At the r²SCAN with semicore states level, an O atom (bonded to 1 Ga and 2 Zn at 1.82 to 1.94 Å) in amorphous gallium-zinc oxide (1:2 Ga:Zn) (pristine structure from quench run 6) (remark: such values missed their lab check; a learned potential made the glass) shows a quadrupole coupling C_Q of ¹⁷O of 4.68 MHz. According to r²SCAN+rVV10, the etch step (*O)SiF3 + Cl2(g) → *OCl + SiClF3(g) (Cl2 breaking the last Si-O back bond; once the site has reacted with 2 HF) on α-cristobalite SiO$_2$(101) with a surface NH$_2$ density of 4.9 nm⁻² (1.63 nm² surface cell) (remark: the surface is metastable, as it has a lower form; so low a frequency is only rough) has a lower bound on the transition state's imaginary frequency of 69 cm-1. At the HISS level, Mg_Hf near the a-HfO$_2$/a-InGaZn$_4$O$_7$ interface (0.7 Å inside a-HfO$_2$ from interface #1, 5 oxygen neighbours, Fermi level at the amorphous InGaZn$_4$O$_7$ VBM, relative to bulk hcp Mg and hcp Hf) (remark: one site in one model; not converged with the cell's size; a hybrid's energy for a metal is a doubtful reference; not checked against measurements) shows a formation energy (charge +2) of 2.00 eV and a formation energy (charge -2) of 10.45 eV. At the PBE0-D3(BJ)//ωB97X-D3(BJ) level, the protonolysis reaction SiH(OCH$_3$)$_3$(g) + H$_2$(g) → SiH$_2$(OCH$_3$)$_2$(g) + CH$_3$OH(g) shows a reaction enthalpy at 298 K of 103.7 kJ/mol. At the r²SCAN+rVV10 level, one O atom on free-standing graphene with a divacancy whose 4 rim atoms are replaced by O (at the transition state for passing through) (remark: bonds of the sheet break open; changing places with one of the sheet's atoms may be far easier; changing places with one of the sheet's atoms is probably far easier) shows a harmonic wavenumber of the guest with the sheet held still (highest mode) of 1118 cm-1, a harmonic wavenumber of the guest with the sheet held still (2nd highest mode) of 352 cm-1 and a harmonic wavenumber of the guest with the sheet held still (3rd highest mode) of 239 cm-1. According to rev-vdW-DF2, the reaction Si2H6* → 2 SiH3* on Ni-terminated δ-Ni2Si(100) (axes b < a < c) precovered with 13.4 Si per nm² (1.05 nm² cell) (remark: not checked against measurements; the surface itself rearranges) has a reaction energy (each species adsorbed separately) of -1.46 eV. According to ωB97X-D3(BJ), the protolysis transition state (GaF$_3$ + CH$_3$C(O)OH → Ga(CH$_3$C(O)O)F$_2$ + HF, gas phase) (singlet reaction channel) has a H-F distance (forming bond) of 0.96 Å and a H-F Mayer bond order (forming bond) of 0.87. According to r²SCAN+rVV10, the band of the skeletal bend at C bonded to two C and O (mixed with the skeletal bend at Ir bonded to four O and Si; the 4th highest in wavenumber of 4 such; 2 modes per cell) at the reacting site after the step Si-H* + Ir(acac)3 → Si-Ir(acac)2* + Hacac on Si(100)-(2×1), with one H on each dimer atom (1.2 nm² cell) (remark: the product may have lower forms) has a harmonic wavenumber of the band's lowest mode of 424 cm-1 and a harmonic wavenumber of the band's highest mode of 454 cm-1. At the r²SCAN level, the F-decorated V_P near the interface of In$_{0.5}$Ga$_{0.5}$As grown pseudomorphically on InP(001) (z = 2.3 Å into InP, with z = 0 at interface 1) (remark: one site in one model; includes a wider rearrangement of the stack; not checked against measurements) shows a passivation reaction energy (negative if exothermic) exchanging atoms with F2 molecules (Fermi level at mid-gap of In0.5Ga0.5As) of -4.13 eV and a passivation reaction energy (negative if exothermic) from HF, releasing 1/2 H2 (Fermi level at mid-gap of In0.5Ga0.5As) of -1.31 eV. According to TASK on r²SCAN geometries, ZnO (P63mc) at a doping level of 2.6×10²¹ cm⁻³ (6.25% substitution of Zn by Ta) (periodic array of neutral dopants, undoped r2SCAN lattice, site symmetry 1, no SOC) (remark: not checked against measurements; the host is distorted throughout the cell; another form is close in energy, and other methods may prefer it; its carriers are neither clearly free nor bound) has a shift on doping of the lowest level into which the valence band edge splits of -0.595 eV, a spectral weight of the lowest level into which the valence band edge splits of 7 %, a shift on doping of the second-lowest level into which the valence band edge splits of -0.031 eV and a spectral weight of the second-lowest level into which the valence band edge splits of 52 %. According to LAK on r²SCAN geometries, a Zn atom (bonded to 4 O at 1.89 to 2.06 Å) in amorphous InGaZnO_x (In/Ga/Zn molar ratio 1/3/6) (pristine structure from quench run 5) (remark: such values missed their lab check; a learned potential made the glass) has a quadrupole coupling C_Q of ⁶⁷Zn of 25.5 MHz. According to LDA, SrZrO$_3$ perovskite with 2 Y on Sr sites and 1 strontium vacancy per 8 f.u. (lowest in energy of the configurations tested, no applied stress, space group Pm, referred to pseudocubic axes a ≤ b ≤ c) (remark: the same calculation in r2SCAN+rVV10 missed its lab check) has a soft-mode frequency along a of 87 cm-1, a soft-mode frequency along b of 120 cm-1, a soft-mode frequency along c of 241 cm-1, a soft-mode share of the ionic permittivity along a of 0.21, a soft-mode share of the ionic permittivity along b of 0.11 and a soft-mode share of the ionic permittivity along c of 0.13. According to HSE06, a nearest-neighbor W$_{Hf}$–Al$_{Zr}$ pair in ordered Hf$_{0.5}$Zr$_{0.5}$O$_2$ [Pc, No. 7] (polar orthorhombic phase, Hf and Zr in alternate (001) planes, charge -3, spin 1, about C1 symmetry, nucleus: O with 1 Hf at 2.03 Å, 1 Zr at 2.08 Å and 1 W at 2.10 Å, 2.1 Å from the atom with the most spin) has an isotropic ¹⁷O hyperfine coupling a of 3.22 MHz, an axial ¹⁷O hyperfine coupling b (A∥ = a + 2b) of 2.40 MHz, a net spin on the atom (in its Voronoi cell) of 0.072 electrons, a net s spin on the atom (in its PAW sphere) of -0.001 electrons and a net p spin on the atom (in its PAW sphere) of 0.013 electrons. At the r²SCAN with semicore states level, an In atom (bonded to 6 O at 2.07 to 2.27 Å) in amorphous InGaZnO_x (In/Ga/Zn molar ratio 1/1/2) (pristine structure from quench run 8) (remark: such values missed their lab check, which had only other elements; a learned potential made the glass) shows a quadrupole coupling C_Q of ¹¹⁵In of 169 MHz. At the ωB97M-V/SMD//B3LYP-D4 level, the aqueous oxidation of the Si-Ge bond of Si(GeH3)3-GeH3 (a cluster model of SiGe) by H2SO5 (3 further explicit waters, etchant at 1 mol/L, its parts already together, one-step oxidation) (remark: this method missed its lab check; probably too high, as this functional overestimates saddles with a long O-O bond) shows an electronic energy of the transition state relative to the separated reactants (Si-O forms, Ge-O forms, Si-Ge breaks, O-O breaks and 2 H transfers) of 92.7 kJ/mol. According to optB88-vdW//rev-vdW-DF2, SiH$_3$N(CH$_3$)$_2$* → SiH$_2$N(CH$_3$)$_2$* + H* on Ni-precovered, Si-terminated NiSi$_2$(111) (15.6 Ni/nm²) (surface cell area 1.15 nm²) (remark: the same calculation in rev-vdW-DF2 missed its lab check on clean surfaces' barriers; it binds differently on the clean surface) has an energy of the transition state less that on the clean surface, both relative to the gas of -0.96 eV. According to rev-vdW-DF2, an adlayer of C2H5 on Al/Cu-terminated η2-CuAl(001) (axes b < c < a) (1.23 nm² cell) (remark: not checked against measurements; the surface itself rearranges; at best metastable in rev-vdW-DF2; a forced packing, past saturation; may be far too high, as forms that rebuild the surface were set aside) has a mean formation energy per adsorbate (9.7 per nm², against CH4(g) and H2(g)) of 1.82 eV. According to r²SCAN, polar orthorhombic (Pca21) Hf0.5Zr0.5O2 with Ca on 3.12% of the cation sites and W on 3.12% of the cation sites (stress-free, one quasi-random Hf15Zr15CaWO64 cell, single domain, axis 1 the long one and 3 along the polarization as counted from fluorite) (remark: not checked against measurements) has an elastic constant C11 of 321 GPa, an elastic constant C22 of 384 GPa, an elastic constant C33 of 375 GPa, an elastic constant C23 of 123 GPa, an elastic constant C13 of 90 GPa and an elastic constant C12 of 122 GPa. At the r²SCAN+rVV10//rev-vdW-DF2 level, CH$_3$CH(ads) → CH$_2$CH(ads) + H(ads) on RuAl(110) with mixed Al/Ru termination (remark: the same calculation in rev-vdW-DF2 missed its lab check; the slab's lower magnetic state isn't used) shows an activation barrier from the adsorbed reactant of 0.14 eV. At the PBEsol with spin–orbit coupling + Landauer transport level, Cl at the symmetric Σ3 (111)[1-10] tilt GB in body-centered cubic W (interstitial impurity, 5.75 impurity atoms per nm²) (remark: the same calculation in r2SCAN missed its lab check on pure metals' clean boundaries; the functionals differ widely on the added resistance; may not be converged) shows a specific resistance added to the clean boundary's of 0.34 fΩ m², a specific resistance of 1.78 fΩ m², a mean electron reflection probability of 58.5 % and a Landauer conductance per area of 0.3287 ×10¹⁵ S/m². At the HSE06 on r²SCAN geometries level, decohesion between adjacent (100) planes in InP [F-43m, No. 216] (cleaved between atomic layers 1.48 Å apart, one surface P-terminated and the other In-terminated) (remark: not checked against measurements; the clean faces are a reconstruction, which may need heat to form; may depend on the slab's thickness) shows a relaxed work of separation (both faces together, in the 1×1 cell) of 3.10 J/m². At the rev-vdW-DF2 level, an ordered monolayer of the alkyne C8H6 (R-C≡CH → RCC* + ½ H2, R = phenyl) on bare Ta(110) surface (molecules packed at 5.21 per nm², 2 to a cell) (remark: this kind of calculation missed its lab check; such tilts were far too large) shows a mean tilt of the tails from the surface normal of 9.5 degrees. At the r²SCAN level, cleavage on the (0001) plane of AuSn [P63/mmc] (NiAs-type structure, cut between atomic planes 1.40 Å apart, with Sn outermost on one side and Au on the other) shows a traction (at a rigid opening of 1.4 Å) of 7.25 GPa, a traction (at a rigid opening of 1.9 Å) of 4.63 GPa, a traction (at a rigid opening of 2.6 Å) of 2.20 GPa and a traction (at a rigid opening of 3.6 Å) of 0.62 GPa. At the r²SCAN ΔSCF level, a Ga atom (with a share of the trapped electrons; neighbours O at 1.88, 1.90 and 1.91 Å; nearest metal In at 2.68 Å; 1.76 Å from the defect) at an O vacancy (charge 0; the missing O was bonded to 1 In, 2 Ga and 1 Zn; nearest metals Ga at 1.8 Å, In at 1.8 Å, Zn at 2.5 Å, Ga at 2.5 Å and Ga at 3.5 Å) in amorphous InGaZnO_x (In/Ga/Zn molar ratio 3/2/1) (remark: not checked against measurements; a learned potential made the glass) shows a core-level Ga 2p binding-energy shift (relative to its element's mean in the defect-free film) of -0.16 eV. According to HSE06, O on Se's site next to interstitial H in 2H-WSe2 [P63/mmc] (2H polytype, at the measured lattice, charge 0, C3v symmetry, local vibrational mode: the 2nd highest of 4, a bend or wag of H across its bond to O, 2-fold degenerate) has a harmonic wavenumber (72-site cell, one k-point) of 784 cm-1. At the LAK on r²SCAN geometries level, a Zn atom (neighbours O at 1.87, 1.95 and 2.12 Å; H at 1.71 Å; nearest metal In at 2.88 Å; 1.71 Å from the defect) at an O vacancy holding one H (charge +1; as H on metal; the missing O was bonded to 2 In and 2 Zn; nearest metals Zn at 1.9 Å, In at 2.1 Å, In at 2.2 Å, Zn at 2.3 Å and Zn at 3.0 Å) in amorphous indium-zinc oxide (1:1 In:Zn) (remark: such values missed their lab check; a learned potential made the glass) shows a quadrupole coupling C_Q of ⁶⁷Zn of -26.5 MHz and a field-gradient asymmetry η of 0.60. At the r²SCAN level, interstitial B paired with Co substituting for Cu in Cu [Fm-3m, No. 225] (4.04 Å pair in a 108-site cell, 1 host atom common to both first shells, B–Cu coordination number 6) shows a shortest B-Cu distance of 1.94 Å. According to HSE06 ΔSCF on r²SCAN+rVV10 geometries, a C atom (bonded to 3 C and Ru; one of 2 alike) of intact adsorbed Ru(EtCp)2 on F-terminated amorphous HfO$_2$ (6.7 F nm⁻²) (coverage = 0.84/nm2) (remark: its lab check passed, but had no case like this; one small patch, and a learned potential made the glass; the surface is metastable, as it has a lower form) has a core-level C 1s binding energy (from the vacuum level of the adsorbate-free surface, calibrated to one measured line) of 290.32 eV. At the PBEsol level, a nearest-neighbor Se$_{S}$–O$_{S}$ pair in molybdenite (MoS$_2$) [P6$_3$/mmc, No. 194] (2H polytype, at the measured lattice, charge 0, C1 symmetry, local vibrational mode: the 2nd highest of 4) (remark: may lie within the host's longitudinal optical band) shows a harmonic wavenumber of 489 cm-1. According to HISS, N on O's site in anatase TiO2 [I41/amd] (net spin 1 μB at charge 0 and 0 μB at charge -1) (remark: one charge is never the lowest (negative U); the host also self-traps holes; from an extrapolated curve; such barriers missed their lab check, and real ones can be far lower) has a classical capture barrier from the configuration-coordinate curves (hole capture at charge -1) of 0.25 eV. At the r²SCAN level, CaO [Fm-3m, No. 225] ([111] tensile deformation with full transverse and shear relaxation) (remark: past the first instability in r2SCAN) shows a distance between the Ca-O neighbours that the load stretches most (at 35% tensile strain) of 2.705 Å, a distance between the Ca-O neighbours that the load stretches most (at 37.5% tensile strain) of 2.736 Å, a distance between the Ca-O neighbours that the load stretches most (at 40% tensile strain) of 2.768 Å, a distance between the Ca-O neighbours that the load stretches most (at 42.5% tensile strain) of 2.800 Å, a distance between the Ca-O neighbours that the load stretches most (at 45% tensile strain) of 2.834 Å and a distance between the Ca-O neighbours that the load stretches most (at 47.5% tensile strain) of 2.867 Å. According to DD-PBE0 on HSE06 geometries, a nearest-neighbor Y$_{Zr}$–Ge$_{Zr}$ pair in m-ZrO$_2$ (charge 0, spin 1/2, about C1 symmetry, nucleus: O with 1 Ge at 1.87 Å, 1 Zr at 2.19 Å and 1 Y at 2.59 Å, 2.2 Å from the atom with the most spin) (remark: a lower, rearranged state exists) has an isotropic ¹⁷O hyperfine coupling a of -49.1 MHz, an axial ¹⁷O hyperfine coupling b (A∥ = a + 2b) of -70.5 MHz, a quadrupole coupling eQVzz/h of ¹⁷O of 8.03 MHz and a net spin on the atom (in its Voronoi cell) of 0.442 electrons.